Calculated properties

Ba3Ir4Ge16 (I4/mmm) / DFT (r2SCAN) / Ge 4p orbital occupancy per atom 2.7 / EF-referenced center of mass of the occupied Ge 4p partial DOS -3.53 eV
LaPtP (P-6m2) / DFT (r2SCAN) / P 3p orbital occupancy per atom 3.7 / EF-referenced center of mass of the occupied P 3p partial DOS -3.71 eV